Within r²SCAN, the N_As–As_Ga center in gallium monoarsenide is found to have an Eb (positive if bound) for As_Ga^{0} + N_As^{0} → (As_Ga–N_As)^{0} of 0.96 eV.

Within r²SCAN+U, a (001)-oriented Rb2CrF5 surface in Pnma (terminated by Rb over F, from the bulk band edges) is found to have an ionization potential of 4.90 eV.

a (110)-oriented CaLa5Y6 surface in C2/m (terminated by Y over La, Y and La) was studied in r²SCAN, where its electron work function equals 2.89 eV.

Within HSE, a (100)-oriented Ag(AsF6)2 surface in P-1 (terminated by F over 2 F, from the bulk band edges) is found to have an E_vac − E_CBM of 8.55 eV.

The V_Si–V_Si center in zincblende SiGe (an ordered alloy) was studied in HSE (remark: v_Si–v_Si(0) can rearrange into a lower defect; v_Si–v_Si can rearrange into a lower defect), where its Eb (positive if bound) for V_Si^{0} + V_Si^{0} → (V_Si–V_Si)^{0} equals 0.87 eV.

a (110)-oriented BaSnGeO5 surface in C2/c (terminated by O over Ba, from the bulk band edges) was studied in HSE, where its ionization potential equals 8.20 eV.

CrFe2Rh in I4/mmm was studied in r²SCAN, where its atomic volume equals 13.0 Å³/atom.

Within HSE, the point defect F_O in dilithium peroxide in C2/m (remark: further charges may be stable) is found to have a trap level Et − Ev (−/0) of 1.93 eV and a trap depth Ec − Et (−/0) of 2.97 eV.

The point defect Cu_i in Ge(SO3)2 in P21/c was studied in HSE, where its trap level Et − Ev (+/2+) equals 1.17 eV, its trap depth Ec − Et (+/2+) equals 3.90 eV, its trap level Et − Ev (−/+) equals 4.06 eV and its trap depth Ec − Et (−/+) equals 1.01 eV.

A substitutionally disordered alloy of Ag0.25Cu0.75CrSe2 in R3m was studied in r²SCAN, where its atomic volume equals 19.6 Å³/atom.

The point defect F_O in dmitryivanovite (calcium monoaluminate) (site 4e at 0.49 0.66 0.56, in the growth that favours it most) was studied in r²SCAN with HSE06 band edges, where its E_form (EF at midgap) equals -0.19 eV.

The point defect V_O in CaSi(BO3)2 in R-3 was studied in r²SCAN with HSE06 band edges, where its N_unpaired (q = +2) equals 0.00, its N_unpaired (q = 0) equals 0.00, its N_unpaired (q = -1) equals 1 and its N_unpaired (q = -2) equals 0.00.

Within r²SCAN+rVV10, a (10-10)-oriented La3CuSnSe7 surface in P63 (terminated by Se over Se and La, from the bulk band edges) is found to have an ionization potential of 5.55 eV.

Ca on Hf's site next to S on O's site in monoclinic HfO2 in P21/c was studied in HSE, where its Eb (positive if bound) for Fermi level in the middle of the gap equals 0.37 eV and its Eb (positive if bound) for Fermi level at the conduction band minimum equals 0.26 eV.

a (001)-oriented tripotassium hydrogen diselenate surface in C2/c (terminated by a half-occupied layer of K over K and 2 O) was studied in r²SCAN, where its surface formation energy equals 0.30 J/m².

Within HSE, a (001)-oriented Mg2CdZn2Te5 surface in I-4m2 (terminated by a half-occupied layer of Zn over Te and Cd, from the bulk band edges) is found to have an E_vac − E_CBM of 3.37 eV.